DFT results

An O atom (bonded to 1 In and 2 Ga; 3.18 Å from the defect) at an O vacancy (charge 0; the missing O was bonded to 2 In and 1 Ga; nearest metals Ga at 1.4 Å, In at 2.1 Å, In at 2.5 Å, Ga at 2.9 Å and Ga at 3.3 Å) in amorphous indium gallium oxide with an atomic In:Ga ratio of 1:2 was studied in LAK on r²SCAN geometries (remark: such values missed their lab check; a learned potential made the glass; the sign means little, as η is near 1), where its C_Q(¹⁷O) equals -4.31 MHz. An O atom (bonded to 3 In at 2.05 to 2.07 Å) in In2O3 with an amorphous structure (defect-free, quenched sample 5) was studied in LAK on r²SCAN geometries (remark: such values missed their lab check; a learned potential made the glass), where its C_Q(¹⁷O) equals 5.88 MHz. Within DFT-r2SCAN, an O atom (bonded to 3 In and 1 Zn; 3.60 Å from the defect) at an O vacancy (charge 0; the missing O was bonded to 3 In; nearest metals In at 2.0 Å, In at 2.3 Å, In at 2.6 Å, Zn at 3.2 Å and Zn at 3.3 Å) in amorphous In-Zn oxide (In:Zn = 1:1) (remark: such values missed their lab check; a learned potential made the glass; it may ionize in a larger cell) is found to have a C_Q(¹⁷O) of 2.78 MHz and an electric field gradient asymmetry parameter of 0.47. Within LAK on r²SCAN geometries, an O atom (bonded to 1 In and 2 Ga at 1.86 to 2.13 Å) in a-InGaZnO (In:Ga:Zn = 1:4:1) (defect-free, quenched sample 8) (remark: such values missed their lab check; a learned potential made the glass) is found to have a C_Q(¹⁷O) of 5.47 MHz. Within LAK on r²SCAN geometries, an O atom (bonded to 3 Ga; 2.23 Å from the defect) at an O vacancy with one H 2.3 Å away (charge -1; as H on metal; the missing O was bonded to 3 Ga; the metals nearest to the vacant site are Ga at 1.0 Å, Ga at 1.7 Å, Ga at 3.0 Å, Ga at 3.5 Å and Ga at 3.6 Å) in Ga2O3 with an amorphous structure (remark: such values missed their lab check; a learned potential made the glass; metals trap two of the electrons; includes a lasting rearrangement of the glass; the sign means little, as η is near 1) is found to have a C_Q(¹⁷O) of -3.60 MHz. An O atom (bonded to 2 Ga and 1 Zn; 3.60 Å from the defect) at interstitial H (charge -1; as a hydroxyl; nearest metals Zn at 2.4 Å, Zn at 2.5 Å, Ga at 2.6 Å, Ga at 2.8 Å and Zn at 3.0 Å) in amorphous gallium zinc oxide with an atomic Ga:Zn ratio of 1:1 was studied in DFT-r2SCAN (remark: such values missed their lab check; a learned potential made the glass; metals trap two of the electrons; includes a lasting rearrangement of the glass), where its C_Q(¹⁷O) equals -4.25 MHz and its electric field gradient asymmetry parameter equals 0.87. An O atom (bonded to 2 In and 1 Ga; 3.73 Å from the defect) at interstitial H (charge +1; as a hydroxyl; nearest metals In at 2.7 Å, In at 2.7 Å, In at 2.8 Å, In at 2.9 Å and In at 3.0 Å) in amorphous indium gallium oxide with an atomic In:Ga ratio of 3:1 was studied in LAK on r²SCAN geometries (remark: such values missed their lab check; a learned potential made the glass; includes a lasting rearrangement of the glass), where its C_Q(¹⁷O) equals 4.84 MHz. Within LAK on r²SCAN geometries, an O atom (bonded to 1 In, 1 Ga and 2 Zn; 2.94 Å from the defect) at an O vacancy holding one H (charge -1; as H on metal; the missing O was bonded to 1 In, 2 Ga and 1 Zn; nearest metals In at 1.6 Å, Ga at 2.0 Å, Ga at 2.1 Å, Zn at 2.7 Å and Ga at 3.5 Å) in amorphous In-Ga-Zn oxide (In:Ga:Zn = 2:3:1) (remark: such values missed their lab check; a learned potential made the glass; it may ionize in a larger cell; metals trap two of the electrons, and in HSE06 such forms are almost never as stable as charge +1) is found to have a C_Q(¹⁷O) of -1.02 MHz. An O atom (bonded to 3 Ga; 2.55 Å from the defect) at an O vacancy holding one H (charge -1; as H on metal; the missing O was bonded to 3 Ga; nearest metals Ga at 1.8 Å, Ga at 1.8 Å, Ga at 2.5 Å, Ga at 3.4 Å and Ga at 3.7 Å) in amorphous gallium zinc oxide with an atomic Ga:Zn ratio of 5:1 was studied in HSE06 on r²SCAN geometries (remark: such values missed their lab check; a learned potential made the glass; metals trap two of the electrons), where its C_Q(¹⁷O) equals 5.49 MHz. An O atom (bonded to 1 In, 1 Ga and 1 Zn; 2.68 Å from the defect) at interstitial H (charge -1; as a hydroxyl; nearest metals Ga at 2.6 Å, Ga at 2.7 Å, In at 2.7 Å, In at 2.8 Å and In at 3.2 Å) in a-InGaZnO (In:Ga:Zn = 3:1:1) was studied in DFT-r2SCAN (remark: such values missed their lab check; a learned potential made the glass; metals trap two of the electrons, and in HSE06 such forms are almost never as stable as charge +1), where its C_Q(¹⁷O) equals 4.50 MHz and its electric field gradient asymmetry parameter equals 0.75. Within LAK on r²SCAN geometries, an O atom (bonded to 1 Ga and 2 Zn at 1.87 to 2.03 Å) in amorphous gallium zinc oxide with an atomic Ga:Zn ratio of 1:2 (defect-free, quenched sample 4) (remark: such values missed their lab check; a learned potential made the glass) is found to have a C_Q(¹⁷O) of 4.54 MHz. Within HSE06 on r²SCAN geometries, an O atom (neighbours Ga at 1.80 Å (which has 4 O), Ga at 1.80 Å (4 O); 2.68 Å from the defect) at an O vacancy with one H 3.2 Å away (charge -1; as H on metal; the missing O was bonded to 3 Ga; the metals nearest to the vacant site are Ga at 1.6 Å, In at 1.8 Å, Ga at 2.1 Å, Ga at 3.1 Å and Ga at 3.4 Å) in amorphous In-Ga oxide (In:Ga = 1:5) (remark: such values missed their lab check; a learned potential made the glass; metals trap two of the electrons, and in HSE06 such forms are almost never as stable as charge +1) is found to have a C_Q(¹⁷O) of 5.44 MHz and an electric field gradient asymmetry parameter of 0.87.